Computed values

[DFT-PBEsol] Na2HfSO6 (space group R-3): softest optical mode frequency at q = 0 (negative if unstable) = 60.01 cm⁻¹, one-third of the trace of the high-frequency dielectric tensor = 4.135, isotropically averaged refractive index n(λ → ∞) = 2.033, birefringence n_∥ − n_⊥ relative to the optic axis = 0.000